| formula | space group | case | theory | remark | result |
|---|---|---|---|---|---|
| an interstitial O2 molecule in amorphous InGaZnO4 of low density (4.75 g/cm³) | - | Fermi level at the conduction band minimum, against O2 gas | HSE06 (relaxed in HSE06) | a learned potential made the glass; not checked against measurements, and a related check on crystals missed; without dispersion | s.d. of the q = -1 defect formation energy (DFE) among sites next to voids 0.26 eV; s.d. of the q = -2 defect formation energy (DFE) among sites next to voids 0.35 eV |
| gaseous SbMe2(OiPr) | - | name: isopropoxodimethylantimony | PBE0-D3(BJ)//ωB97X-D3(BJ) | not checked against measurements; the ion is at best metastable | EA_ad -0.15 eV; VDE of the anion 0.48 eV |
| bare RuAl(110) surface | - | ordered monolayer of the phosphonic acid C6H6F9O3P (R-PO(OH)2 → RPO3H* + ½ H2, R = 1H,1H,2H,2H-perfluorohexyl) | BEEF-vdW on rev-vdW-DF2 geometries | not checked against measurements; r2SCAN+rVV10's magnetism here may be an artefact; a small difference, which magnifies errors | reaction energy per additional molecule as coverage goes from 2.28 to 2.66 nm⁻² (negative if favourable) -2.5 eV; reaction energy per additional molecule as coverage goes from 2.66 to 3.19 nm⁻² (negative if favourable) -2.2 eV |
| diffusion of the pair of substitutional S and a vacancy on Si sites along the coincidence interface of tetragonal MoSi2(110) with bcc Ta(110) | - | domain matching at 3:7 surface unit cells, 24.7° twist, Ta carrying strains of 1.4% and -3.1% | RPBE | the same calculation in r2SCAN missed its lab check; an idealized interface | [-111] migration barrier 1.83 eV; E_m in the plane, perpendicular to [-111] 1.83 eV; lowest activation energy for migration along the boundary minus that in the bulk 0.78 eV; migration barrier in the easiest direction minus the bulk's, plus the segregation energy -0.52 eV |
| hydroxylated monoclinic HfO2 (001) facet with 7.6 μ-OH groups per nm² | - | surface Hf atom (bonded to 6 O, and to O of the adsorbate; 1.1 Å below the adsorbate-free surface's top heavy atom) beside intact adsorbed MeOH, areal coverage of 0.95 per square nanometer | r²SCAN on r²SCAN+rVV10 geometries | - | Bader charge on Hf in the ground state 2.64 e; final-state Bader charge of Hf, including the core-hole charge 2.79 e |
| atomic H adsorbed on Rh(111) precovered with 1.3 hfac per nm² | - | 1.57 nm² cell, hfac: hexafluoroacetylacetonate | RPBE//rev-vdW-DF2 | the same calculation in rev-vdW-DF2 missed its lab check on clean surfaces | reaction energy of formation from gaseous H2 -0.36 eV |
| amorphous In-Zn oxide (In:Zn = 2:1) | - | In atom (neighbours O at 2.04, 2.09, 2.15 and 2.38 Å; H at 1.80 Å; nearest metal In at 3.29 Å; 1.68 Å from the defect) at an O vacancy holding one H (charge +1; as H on metal; the missing O was bonded to 3 In; nearest metals In at 1.7 Å, In at 2.0 Å, In at 3.3 Å, Zn at 3.5 Å and In at 3.6 Å) | r2SCAN | such values missed their lab check, which had only other elements; a learned potential made the glass; includes a lasting rearrangement of the glass | ¹¹⁵In quadrupolar coupling constant C_Q -176 MHz; EFG asymmetry parameter η 0.26 |
| nitrogen ingress at the Si/Ti-terminated (0001) face of Ti5Si3 | - | most weakly bound atom of a 10.4 atoms/nm² N adlayer (5 per cell), the rest remaining adsorbed, from its most stable subsurface site within 2.15 Å of the surface to its most stable site at a depth of 2.15–4.3 Å | rev-vdW-DF2 | not checked against measurements; metastable, as a structure with one of the layer's atoms under the surface lies lower; a lower minimum on the outer side makes the barrier from there higher; not the effective barrier, as the route passes a lower minimum that would trap the atom | E_TS − E_IS without zero-point energy 2.03 eV |
| amorphous oxide of In and Zn in the atomic ratio 1:2 | - | O atom (neighbours Zn at 1.94 Å (which has 4 O), Zn at 2.06 Å (4 O), Zn at 2.07 Å (4 O), In at 2.19 Å (5 O); 1.76 Å from the defect) at an O vacancy holding one H (charge +1; as H on metal; the missing O was bonded to 2 In and 2 Zn; nearest metals Zn at 1.9 Å, In at 2.0 Å, Zn at 2.3 Å, In at 2.4 Å and Zn at 3.3 Å) | r²SCAN ΔSCF | not checked against measurements; a learned potential made the glass; without the cell's charged background, about 0.2 eV higher per unit of positive charge | XPS chemical shift ΔE_b of the O 1s level relative to its mean in the defect-free film 0.07 eV |
| alpha-quartz SiO2 | P3221 | Sn on Si's site next to a vacancy of Si, in its lowest form at each charge | HSE06 | depends on the cell's size; not checked against measurements | algebraically smallest eigenvalue of P_ij, the elastic dipole tensor, in the 0 charge state (positive if the crystal expands) -14.4 eV; intermediate eigenvalue of the elastic dipole tensor in charge state 0 (positive for lattice expansion) 3.7 eV; largest principal value of the elastic dipole tensor in charge state 0 (positive for lattice expansion) 6.6 eV |
| wurtzite AlN | P63mc | Ge on Al's site next to Zn on Al's site, charge -1, spin 1/2, about C1 symmetry, nucleus: Al with 4 N at 1.89 to 1.90 Å, 5.22 Å from the atom with the most spin | PBEsol on HSE06 geometries | this charge is never the stable one; the isotropic part lacks core polarization | a_iso(²⁷Al) 16.1 MHz; ²⁷Al dipolar hyperfine coupling b (A_∥ = a_iso + 2b) 0.30 MHz |
| bare germanium (001) wafer surface, 2×1 reconstructed | - | reaction Si2H6(g) → Si2H5* + H* (dissociative adsorption) at neighbouring atoms of two dimers in one row (bare Ge and bare Ge), A = 2.56 nm² per surface cell | rev-vdW-DF2//r²SCAN+rVV10 | not checked against measurements | adsorption energy of the reactant before it reacts (negative values mean binding) -0.47 eV; reaction energy with the separated reactants as the zero of energy, to the product -1.11 eV |
| TiN/Al0.67Sc0.33N/TiN stack in short circuit ((0001)-oriented wurtzite film, Ti-terminated (111) electrodes) | - | 8 cation planes thick, ordered alloy with zigzag chains of the rarer cation, rock-salt TiN strained to fit the film, abrupt single-domain model, with 1 N removed and 1 O added for each outermost cation at its top interface, polarized toward the top interface, planes counted from the interface that the polarization points away from | r²SCAN+rVV10 | not checked against measurements; the electrode is strained by up to 5.6% | polar cation–anion offset (out of plane, cation plane no. 7) 0.48 Å |
| β-Si3N4 | P63/m | interstitial B | DD-RSH-CAM | a lower state may be missing; the guest may have taken a host atom's site; this method missed its lab check | (+/0) level relative to the valence band maximum 4.14 eV; (+/0) level's depth below the conduction band minimum 2.73 eV |
| Ru(0001) with one hcp-bound O atom per four top-layer Ru atoms (2×2 periodicity) | - | C atom (bonded to 3 H and C; one of 3 alike) of intact adsorbed (2,4-dimethylpentadienyl)(ethylcyclopentadienyl)ruthenium, areal coverage of 0.99 per square nanometer | RPBE ΔSCF on r²SCAN+rVV10 geometries | not checked against measurements; the hole is probably overscreened in this small cell | core-level C 1s binding-energy shift (relative to C bonded to 3 H and C in gaseous Ru(EtCp)(dmpd), C-C 1.50 Å, after adding the adsorbate-free surface's work function) -0.26 eV |
| rock-salt GaN doped with 16.7 at.% Cr (cation basis) | - | zero stress, one Ga40Cr8N48 special quasirandom structure (SQS) | HSE06 on r²SCAN+rVV10 geometries | this method missed its lab check; an electronic state is unsure | calculated band gap E_g (counting any defect levels) 2.36 eV |
| hydroxylated α-Al2O3 (0001) facet with bridge-bonded OH at a surface concentration of 15.3/nm² | - | Al atom (bonded to 3 H and N, and to O of the surface) of intact adsorbed AlH3(NEtMe2), areal coverage of 0.73 per square nanometer | r²SCAN ΔSCF on r²SCAN+rVV10 geometries | its lab check passed, but had no case like this | ΔBE(Al 2p3/2) vs. the substrate peak -0.16 eV; initial-state term of ΔE_B(Al 2p3/2) relative to the substrate line -0.01 eV; final-state term of ΔE_B(Al 2p3/2) relative to the substrate peak -0.15 eV |
| thermal ALD of iridium from cyclopentadienylbis(ethylene)iridium(I) and O2 on Ir(211) | - | doses: 10 Pa for 2 s then 100 Pa for 10 s, with 5 s purges | a mean-field microkinetic model on optB88-vdW//rev-vdW-DF2 (worse than guessing on published processes) | this model missed its lab check; every site acts as a step edge in the model; the precursor already loosens a ligand as it lands; the model has no sink for the precursor's carbon, so any that stays limits growth; crowding rests on a rough rule; no growth of Ir, with solid IrO2 favoured; that may be false, as this functional puts deposition too far uphill | net growth per cycle of iridium at a deposition temperature of 100 °C 0.00 atoms/nm² |
| amorphous In-Ga oxide (In:Ga = 1:5) | - | O atom (bonded to 2 In and 2 Ga at 1.88 to 2.65 Å), defect-free, quenched sample 5 | r2SCAN | such values missed their lab check; a learned potential made the glass | ¹⁷O quadrupole coupling C_Q (eQV_zz/h) 2.45 MHz; EFG asymmetry parameter η 0.27 |
| gas-phase reaction of Ru(CO)4 with H2S giving the oxidative-addition product RuH(SH)(CO)4 | - | - | CCSD(T)//ωB97X-D3(BJ) | the same calculation in ωB97M-V missed its lab check on activation energies; its basis overbinds saddles with such heavy atoms, so the barrier is probably too low | ΔH‡ (298 K, singlet path, vs. separated reactants) -31.4 kJ/mol |
| a-InGaZnO (In:Ga:Zn = 1:3:6) | - | O atom (bonded to 4 Zn at 1.95 to 2.06 Å), quenched structure 6, no defects | HSE06 on r²SCAN geometries | such values missed their lab check; a learned potential made the glass | ¹⁷O quadrupole coupling C_Q (eQV_zz/h) 2.56 MHz |
| gas-phase reaction SbH2Et → SbH3 + C2H4 | - | - | ωB97M(2)//PBE0-D3(BJ) | not checked against measurements | one-step enthalpic barrier at 298 K 257.8 kJ/mol |
| one carbon atom introduced into the amorphous Al60Ti40 structure | - | in one cell, at the highest saddle of the easiest endless path, with nearby atoms Al 1.99, Ti 2.01, Ti 2.02, Al 2.03 Å away | r2SCAN | a learned potential made the glass | partial charge on carbon from Bader analysis -2.40 e; approximate partial atomic volume of carbon 7.2 Å³; Δμ_cell from adding C 0.12 μB; Δr_max over all host atoms (found for Al) 0.29 Å |
| palladium silicide | P-62m, no. 189 | B in an interstitial position (B_{i}), energetically preferred site, relative to α-B (rhombohedral) | RPBE on rescaled r²SCAN geometries | not checked against measurements | E_sol (no ZPE) 0.97 eV |